a mean-field microkinetic model on optB88-vdW//rev-vdW-DF2 (worse than guessing on published processes) gives thermal atomic layer deposition of Ru on Ru(0001) from RuH$_{2}$(PF$_{3}$)$_{4}$ and O$_{3}$, with RuH$_{2}$(PF$_{3}$)$_{4}$ dosed first (doses: 10 Pa for 2 s then 100 Pa for 10 s, with 5 s purges) (remark: this model missed its lab check; near this end, growth that counts as self-limited may still rise with the dose; near this end, the cycles swing, perhaps falsely, and their mean is taken) a highest temperature of the ALD window (scanned from 50 to 400 °C) of 225 °C.
r2SCAN+rVV10 in VASP predicts that H2Se adsorbed on fluorinated monoclinic HfO2(-111), with 18.3 F per nm² (coverage 0.76 per nm², intact) (remark: not checked against measurements; the surface is metastable, as it has a lower form; a bond of the surface opens) has an adsorption energy (negative if bound) of -0.65 eV.
a mean-field microkinetic model on r2SCAN+rVV10//rev-vdW-DF2 (worse than guessing on published processes) predicts that thermal ALD Ir on Ir(111) (pulse sequence Ir(EtCp)(CO)2 → CH$_{3}$CH$_{2}$I → H$_{2}$) (doses: 10 Pa for 2 s then 100 Pa for 10 s then 100 Pa for 10 s, with 5 s purges) (remark: this model missed its lab check; the precursor already loosens a ligand as it lands; the model has no sink for the precursor's carbon, so any that stays limits growth; no sign that the precursor is stable; near this end, may be a numerical spike; near this end, growth that counts as self-limited may still rise with the dose) has a highest temperature of the ALD window (scanned from 50 to 400 °C) of 400 °C.
RPBE on rescaled r2SCAN geometries predicts that an extra Cl atom in amorphous Ti35Si22N43 (mean over cells, without zero-point energy) (remark: not checked against measurements; a most stable site has a host atom moved to another place, and a lower one may have been missed; the glass itself settled at a site, which makes this unsure; the chain of hops may not join up in DFT; for H in metallic glasses such barriers are mostly above the measured ones; a learned potential made the glass) has an activation energy of diffusion of 3.45 eV.
DFT (r2SCAN) predicts that the 13 O atoms (those within 4 Å of the defect) at an O vacancy holding one H (charge +1; as H on metal; the missing O was bonded to 2 In, 1 Ga and 1 Zn; nearest metals In at 2.1 Å, Zn at 2.2 Å, Ga at 2.2 Å, In at 2.8 Å and Ga at 3.3 Å) in amorphous InGaZnO$_{4}$ quenched at 3 K/ps (remark: not checked against measurements; a learned potential made the glass; includes a lasting rearrangement of the glass; without the cell's charged background, about 0.2 eV higher per unit of positive charge) has a mean initial-state O 1s binding-energy shift (relative to the same atoms without the defect) of -0.01 eV.
rev-vdW-DF2//r2SCAN+rVV10 gives the reaction Sn(acac)3* + Hacac(g) → Sn(acac)4* + H* (on O) at a top Sn atom (originally bonded to 5 O) on bare rutile-phase SnO$_{2}$(110) slab (1.29 nm² surface cell) (remark: not checked against measurements; a state may be metastable; crowded by its periodic images; sensitive to the slab's thickness) a reaction energy of the ligand's uptake of -1.20 eV.
PBE0-D3(BJ)//ωB97X-D3(BJ) predicts that the gas-phase dissociative electron attachment e⁻ + La(iPrCp)3 → La(iPrCp)2 + iPrCp⁻ (remark: not checked against measurements) has a thermochemical threshold energy at 0 K of 2.48 eV.
RPBE + a Boltzmann size-effect model gives rock-salt LuS [#225] (orientation-averaged, single crystal, diffuse surface scattering (p = 0)) (remark: not checked against measurements; its bulk resistivity comes from a calculation that missed its lab check; the phonons aren't converged) a square-wire resistivity at 295 K (5 nm wide) of 53.1 μΩ cm, a square-wire resistivity at 295 K (10 nm wide) of 43.3 μΩ cm, a square-wire resistivity at 295 K (20 nm wide) of 38.7 μΩ cm and a square-wire resistivity at 295 K (50 nm wide) of 36.2 μΩ cm.
transition-state theory on HSE06-D3(BJ)//r2SCAN+rVV10 predicts that the reaction Si2H6 → SiH2(SiH3)* + H* (opening one of the surface's Si-O bonds) on dried amorphous SiO2, with strained, exposed Si and 1.4 free OH per nm² (1.45 nm² cell, gas at 10 Pa) (remark: r2SCAN+rVV10 missed its lab check on sticking probabilities; a lower, reacted state exists; one patch of a glass that a learned potential made; the slab has a lower form) has a Arrhenius activation energy of the reaction from the adsorbed state (250 °C) of 0.42 eV, a log10 of the rate constant of the reaction from the adsorbed state in s⁻¹ (250 °C) of 6.7, a log10 of the reverse rate constant in s⁻¹ (250 °C) of -3.1 and a log10 of the forward rate per site in s⁻¹, ignoring the reverse reaction (250 °C) of 0.8.
PBEsol on HSE06 geometries predicts that interstitial Fe in β-Si$_{3}$N$_{4}$ (charge +2, spin 2, about Ci symmetry, nucleus: Si with 4 N at 1.72 to 1.78 Å, 3.47 Å from the atom with the most spin, mean of 2 alike, the 2nd highest in isotropic coupling's size of 3 such) (remark: the isotropic part lacks core polarization) has an isotropic ²⁹Si hyperfine coupling a of -0.60 MHz and an axial ²⁹Si hyperfine coupling b (A∥ = a + 2b) of -0.35 MHz.
RPBE//r2SCAN+rVV10 predicts that the removal of one surface atom as Ni(g) on Br/NiAl(110) with 4.3 Br atoms nm⁻² adsorbed on the originally clean surface (0.92 nm² surface cell) (remark: not checked against measurements; an upper bound) has a removal energy (at the easiest site found, with any ligands taken from the surface) of 4.82 eV.
r2SCAN + Landauer transport gives the Σ27 (115)[1-10] symmetric tilt grain boundary in L12 Al3Sc (remark: this method missed its lab check on pure metals' clean boundaries) a specific resistance of 1.22 fΩ m², a mean electron reflection probability of 41.3 % and a Landauer conductance per area of 0.3390 ×10¹⁵ S/m².